DD-r2SCANH with spin-orbit coupling predicts that BeRh2O4 (space group Fd-3m) has an Eg^dir − Eg (DD-r2SCANH) of 0.19 eV.
DD-r2SCANH with spin-orbit coupling gives Mg2In4Se3S5 (space group P3m1) an Eg^dir − Eg (DD-r2SCANH) of 0.00 eV.
DD-r2SCANH with spin-orbit coupling gives ZnAl2GeN4 (space group I-42m) an Eg^dir − Eg (DD-r2SCANH) of 0.00 eV.
DD-r2SCANH with spin-orbit coupling predicts that BeAl2Se4 (space group Pnma) has an Eg^dir − Eg (DD-r2SCANH) of 0.08 eV.
DD-r2SCANH with spin-orbit coupling gives As2S3 (space group Pmn21) an Eg^dir − Eg (DD-r2SCANH) of 0.12 eV.
DD-r2SCANH with spin-orbit coupling gives Cs4GaAlBi4 (space group P21/m) an Eg^dir − Eg (DD-r2SCANH) of 0.12 eV.
DD-r2SCANH predicts that AlSiCN (space group Pmn21) has an Eg^dir − Eg (DD-r2SCANH) of 0.78 eV.
DD-r2SCANH with spin-orbit coupling predicts that Ba2AlNbO6 (space group Fm-3m) has an Eg^dir − Eg (DD-r2SCANH) of 0.00 eV.
DD-r2SCANH with spin-orbit coupling gives KNaNb2O6 (space group R3) an Eg^dir − Eg (DD-r2SCANH) of 0.00 eV.
DD-r2SCANH with spin-orbit coupling predicts that MgZnBe2Te4 (space group I-4) has an Eg^dir − Eg (DD-r2SCANH) of 0.00 eV.
DD-r2SCANH with spin-orbit coupling gives Na2SbAsSe4 (space group C2) an Eg^dir − Eg (DD-r2SCANH) of 0.17 eV.
DD-r2SCANH with spin-orbit coupling gives ZrMo2O8 (space group P-3m1) an Eg^dir − Eg (DD-r2SCANH) of 0.07 eV.
DD-r2SCANH with spin-orbit coupling predicts that InGa2P3 (space group P3m1) has an Eg^dir − Eg (DD-r2SCANH) of 0.00 eV.
DD-r2SCANH with spin-orbit coupling gives BiTiVO6 (space group P21212) an Eg^dir − Eg (DD-r2SCANH) of 0.02 eV.
DD-r2SCANH gives Ca3Ti2O7 (space group Pbcn) an Eg^dir − Eg (DD-r2SCANH) of 0.08 eV.
DD-r2SCANH with spin-orbit coupling predicts that Sn2GeO6 (space group P42/mnm) has an Eg^dir − Eg (DD-r2SCANH) of 0.00 eV.